At the DFT (r2SCAN) level, a Zn atom (bonded to 5 O; 3.47 Å from the defect) at interstitial H (charge -1; as H on metal; nearest metals Zn at 1.8 Å, In at 1.9 Å, Zn at 2.5 Å, Ga at 2.8 Å and In at 3.1 Å) in amorphous InGaZnO4 of low density (5.53 g/cm³) (remark: such values missed their lab check; a learned potential made the glass; usually not the lowest form at this charge) shows a quadrupole coupling C_Q of ⁶⁷Zn of -14.6 MHz and a field-gradient asymmetry η of 0.69.